| Compound | Space group | Theory | Net magnetic moment [μB/atom] |
|---|---|---|---|
| Ba4Sb2ICl | R-3m | r2SCAN+rVV10 | 0.00 |
| LiReO4 | F-43m, #216 | r2SCAN | 0.00 |
| PbLa2S4 | I-42d, #122 | r2SCAN | 0.00 |
| CaHg2Cl6 | C2/m, #12 | r2SCAN+rVV10 | 0.00 |